Calculated properties

Within rVV10, the neutral O interstitial in PtSTe [C2/m] (36-site supercell, all Δμ = 0 relative to the elemental phases) is found to have an E_f of -0.93 eV. A neutral La self-interstitial in Sr₂LaNbN₄ [Pmn2₁] (32-site supercell, all Δμ = 0 relative to the elemental phases) was studied in DFT-HSE06 (remark: doubtful: it includes the strain energy of another functional's geometry), where its E_f equals 4.03 eV. Within SevenNet-l3i5 (machine-learned potential), neutral S on the Se site (next to 2 Nb and 1 Pd) in PdNb₂S₂Se₄ [C2/m] (27-site supercell, all Δμ = 0 relative to the elemental phases) (remark: doubtful: it includes the strain energy of another functional's geometry) is found to have an E_f of -0.14 eV. A neutral vacant Mg site in MgZr₃Ti₂ [P4/mmm] (24-site supercell, all Δμ = 0 relative to the elemental phases) was studied in r2SCAN+SOC (remark: doubtful: it includes the strain energy of another functional's geometry), where its E_f equals 1.88 eV. Within WC, a neutral Pd-on-Zn antisite (next to 4 Pd and 4 Zn) in TiPdZn2 [F-43m] (32-atom cell, from the pure elements) (remark: doubtful: it includes the strain energy of another functional's geometry) is found to have an E_f of 0.11 eV. Within DFT (LDA), neutral Al on the As site (site 1 of 2) in In₂Al₂NAs₃ [Amm2] (32-site supercell, all Δμ = 0 relative to the elemental phases) (remark: doubtful: it includes the strain energy of another functional's geometry) is found to have an E_f of 1.69 eV. A neutral In self-interstitial in Ca₂AgIn₈ [P4/mmm] (44-site supercell, all Δμ = 0 relative to the elemental phases) was studied in rev-vdW-DF2 (remark: doubtful: it includes the strain energy of another functional's geometry), where its E_f equals 0.77 eV. Neutral Ag on the Rh site in Mg₄Rh₂Ag₃ [P3̄m1] (36-site supercell, all Δμ = 0 relative to the elemental phases) was studied in optB88-vdW (remark: doubtful: it includes the strain energy of another functional's geometry), where its E_f equals 0.72 eV.